compound  symmetry  case  functional  remark  result
CaF2-type nickel disilicide  -  -  GGA-PBE  -  average DOS within approximately ±0.2 eV of the Fermi level 0.295 states/eV per atom; average band velocity magnitude at E$_F$ 6.611 10⁵ m/s
CdHgAsBr  R3m  -  GGA-PBEsol  -  a-axis lattice constant 4.464 Å; c 21.44 Å; density 6.298 g cm⁻³; mean nearest-neighbor separation 2.636 Å
HfZrN$_2$  P$\bar{6}$m2, hexagonal  -1.5% equibiaxial strain in (11$\bar{2}$0)  GGA-PBE  doubtful  average band velocity magnitude at E$_F$ 4.713 10⁵ m/s
Sr$_2$HfPbO$_6$  Pmm2, orthorhombic  -  GGA-PBEsol  -  cell volume per atom 14.5 Å^3/atom